We ran detailed balance with unit sticking on r2SCAN+rVV10//rev-vdW-DF2 on BHCl₂ on the (111) surface of molybdenum (remark: the same calculation in rev-vdW-DF2 missed its lab check on binding energies) and found that its log10 of the desorption rate constant in s⁻¹ (200 °C) is -12.4, its log10 of the desorption rate constant in s⁻¹ (300 °C) is -7.4 and its log10 of the desorption rate constant in s⁻¹ (400 °C) is -3.9.
We ran HSE06 on r2SCAN geometries on β-Ga₂O₃ (space group C2/m) doped with 1.6×10²¹ cm⁻³ W (4.17% substitution on the Ga sublattice) (ordered neutral dopants, site CN = 6 (O neighbors), undoped-host lattice (r2SCAN), site sym. m, w/o SOC) (remark: not checked against measurements) and found that its calculated mean energy of the second-lowest majority-spin impurity band in the gap (above the valence band edge) is 3.86 eV, its calculated bottom of the second-lowest majority-spin impurity band in the gap (above the valence band edge) is 3.78 eV, its calculated top of the second-lowest majority-spin impurity band in the gap (above the valence band edge) is 3.89 eV, its filling of the second-lowest majority-spin impurity band in the gap is 100 %, its share on W of the second-lowest majority-spin impurity band in the gap is 79 % and its share on W's neighbors of the second-lowest majority-spin impurity band in the gap is 14 %.
When a Ga atom (bonded to 4 O at 1.83 to 1.86 Å) (the higher in coupling of 2 such) in non-crystalline InGaZnO₄ formed by cooling at 3 kelvin per picosecond (undefected host, quenched structure no. 7) is calculated with HSE06 on r2SCAN geometries (remark: such values missed their lab check; a learned potential made the glass), the quadrupole coupling C_Q of ⁷¹Ga is 13.3 MHz.
When a F–As defect pair (F_{O}–As_{Si}) in α-quartz SiO₂ in P3₂21 (charge -1, spin 1/2, about C1 symmetry, nucleus: O with 1 Si at 1.58 Å and 1 As at 1.90 Å, part of the defect, 1.9 Å from the atom with the most spin) is calculated with r2SCAN on HSE06 geometries (remark: this charge is never the stable one), the quadrupole coupling eQVzz/h of ¹⁷O is -3.63 MHz and the net spin on the atom (in its Voronoi cell) is 0.079 electrons.
When the reaction [C4H9S]* + Hf(MeCp)2Me2 → Me* + [C4H9S]Hf(MeCp)2Me (Hf(MeCp)2Me2 = dimethylbis(methylcyclopentadienyl)hafnium) at a full inhibitor layer of butanethiol (bound by BuSH + OH* → C4H9S* + H2O; 3.3 per nm²) on amorphous HfO₂ film surface with an areal OH density of 6.7/nm² (supercell area 1.19 nm², p_gas = 10 Pa) is calculated with transition-state theory on r2SCAN+rVV10 (remark: not checked against measurements; an unconfirmed saddle; in the adsorbed product the ligand only bridges to the surface; one patch of a glass that a learned potential made; with estimated vibrations), the log10 of the reverse rate constant in s⁻¹ (250 °C) is 12.0.
When the reaction Si3H8(g) → Si2H5* + SiH3* (dissociative adsorption) at neighbouring atoms of two dimers in one row (bare Ge and bare Ge) on otherwise H-saturated Si(001)(2×1) (2.36 nm² surface cell) is calculated with HSE06-D3(BJ)//r2SCAN+rVV10 (remark: not checked against measurements), the adsorption energy before reaction (negative if bound) is -0.79 eV and the reaction energy (from the separated reactants to the product) is -2.68 eV.
We ran r2SCAN+rVV10//rev-vdW-DF2 on an adlayer of CH on Si-terminated C54-TiSi2(111) (1.36 nm² cell) (remark: not checked against measurements; the surface itself rearranges; may be too high, as it was run without spin) and found that its mean formation energy per adsorbate (5.1 per nm², against CH4(g) and H2(g)) is 1.22 eV, its mean formation energy per adsorbate (8.8 per nm², against CH4(g) and H2(g)) is 1.37 eV, its mean formation energy per adsorbate (11.0 per nm², against CH4(g) and H2(g)) is 1.47 eV and its mean formation energy per adsorbate (11.7 per nm², against CH4(g) and H2(g)) is 1.60 eV.
When the reaction InH₃(py)(g) + e⁻ → InH₃⁻(g) + C5H5N(g) (py: pyridine) is calculated with r2SCAN-D4//ωB97X-D3(BJ) (remark: not checked against measurements), the thermochemical threshold energy at 0 K is 0.19 eV.
When the etch step (*Si)Ge(OH)3 → *Si(OH) + Ge(OH)2(g) (Ge(OH)2 leaving) on Si(111):H with one H per top Si (1.15 nm² surface cell) is calculated with RPBE//r2SCAN+rVV10 (remark: not checked against measurements), the reaction energy (to the adsorbed products, before desorption) is -0.23 eV.
We ran r2SCAN ΔSCF on HSE06 geometries on a Si atom (bonded to 1 H at 1.46 Å, 1 O at 1.66 Å and 2 Si at 2.37 to 2.38 Å; bonded to the added H; 2.6 Å into the Si from the interface) at a regular Si-Si bond with added H and Cl (charge 0; 1.0 Å into the Si from the interface) in a stack of SiO₂/Si(001) (model 2) (remark: atoms' shifts narrowly missed their lab check; one small model of the interface; the frozen core made Si's shifts 12% too large in test molecules) and found that its core-level Si 2p binding-energy shift (relative to the same atom without the defect) is 0.02 eV.
When an O atom (bonded to Mo) of intact adsorbed MoO2Cl2 on Ru(0001) with one hcp-bound O atom per four top-layer Ru atoms (2×2 periodicity) (areal coverage of 0.99 per square nanometer) is calculated with PBEsol ΔSCF on r2SCAN+rVV10 geometries (remark: not checked against measurements; at best metastable, as a reacted form is lower), the core-level O 1s binding-energy shift (relative to O bonded to Mo in gaseous MoO2Cl2, after adding the adsorbate-free surface's work function) is -3.18 eV.
When Yb-doped wurtzite GaN with Yb on 25% of cation sites (no applied stress, one SQS realization with cell contents Ga₃₆Yb₁₂N₄₈, uniformly poled (one domain)) is calculated with DFT (LDA) (remark: not checked against measurements), the piezoelectric constant e33 is 1.64 C/m², the piezoelectric constant e31 is -0.61 C/m², the piezoelectric constant e15 is -0.32 C/m² and the piezoelectric constant e31,f of a clamped film is -1.40 C/m².
We ran HSE06 on r2SCAN geometries on a metal with a share of the trapped electrons at interstitial H (charge -1; with two electrons trapped on metals) in amorphous In-Ga-Zn oxide (In:Ga:Zn = 1:2:1) (remark: such values missed their lab check; a learned potential made the glass; some sites may ionize in a larger cell; most sites include a lasting rearrangement of the glass; most sites are probably less stable than at charge +1) and found that its size of the quadrupole coupling C_Q of ⁷¹Ga (mean over 8 sites where that is Ga) is 17.4 MHz, its size of the quadrupole coupling C_Q of ⁷¹Ga (lowest of 8 sites where that is Ga) is 8.4 MHz, its size of the quadrupole coupling C_Q of ⁷¹Ga (highest of 8 sites where that is Ga) is 27.6 MHz and its scatter (1σ) of the size of the quadrupole coupling C_Q of ⁷¹Ga (over 8 sites where that is Ga) is 7.1 MHz.
We ran r2SCAN+rVV10 on the reaction Sr-O + H2O → Sr-OH + H-O of one molecule with one Sr-O bond in vitreous SrTiO₃ (attack at Sr in 7-fold O coordination, breaking a typical 2.65 Å bond to O, which has 1 Ti and 3 Sr nearest neighbors and bond angles of 101°, 116° and 125° with that bond) (remark: a learned potential made the glass; other bonds change too) and found that its zero-point correction to the energy of the molecule beside the bond before it reacts (relative to the free gas and the empty glass) is 0.08 eV and its zero-point correction to the reaction energy (from the free gas and the empty glass) is 0.10 eV.
When a-InGaZnO (In:Ga:Zn = 2:2:1) with one O atom replaced by N (at an O site with original bond lengths of 1.86 and 1.92 Å (Ga–O) and 2.17 Å (In–O)) is calculated with DFT (r2SCAN) (remark: a learned potential made the glass; not checked against measurements, and a related check on crystals missed; a single hole may be bound too weakly; one site in one model), the transition level below conduction band (+1/0) is 1.11 eV, the transition level below conduction band (0/-1) is 0.72 eV, the transition level above valence band (+1/0) is 0.28 eV and the transition level above valence band (0/-1) is 0.67 eV.
When Mg dopant on the Ga sublattice at the As-core Lomer dislocation (pure edge) in GaAs in F4̄3m (Burgers vector 1/2⟨110⟩, line along ⟨110⟩, glide plane (001), core structure: 5/7 ring, one defect per 16.0 Å of line) is calculated with DFT (r2SCAN) (remark: this method missed its lab check in Si; includes the potential of a charged line, which depends on the cell; the crystal between the cell's cores is strongly sheared), the binding energy to the dislocation (positive if they attract, Fermi level 0.24 eV above the valence band) is 1.23 eV and the binding energy to the dislocation (positive if they attract, Fermi level 0.37 eV above the valence band) is 1.23 eV.